We ran DFT-r2SCAN on Co at the coincidence interface of Ru(0001) with Si-terminated 3C-SiC(111) (one solute atom per 0.76 nm², matched at 4:3 surface cells, rotated by 30°, SiC strained by 1.4% and 1.4%) (remark: not checked against measurements; an idealized interface, with no sites tried inside the SiC) and found that its free-surface segregation energy of a solute from a substitutional site in bulk Ru to the Ru fracture surface (negative if bound) is -0.44 eV. When Ag at the (10-11)[1-210] symmetric tilt grain boundary in hcp Ru (one solute atom per 0.66 nm²) is calculated with DFT-r2SCAN (remark: not checked against measurements), the FS segregation energy with the solute staying at the site exposed by cleavage, substitutional site in bulk Ru as zero (negative = bound) is -1.73 eV. We ran DFT-r2SCAN on Ta at the coincidence interface of Ru(0001) with Ta-terminated WC-type TaN(0001) (interfacial solute density of one atom per 1.01 nm², 16:13 surface cells in coincidence at 13.9°, TaN side strained by 2.2% and 2.2%) (remark: not checked against measurements; an idealized interface, with no sites tried inside the TaN; the host has moments that may be an artifact; the conductor would break within itself first) and found that its free-surface segregation energy of a solute from a substitutional site in bulk Ru to the Ru fracture surface (negative if bound) is -0.54 eV.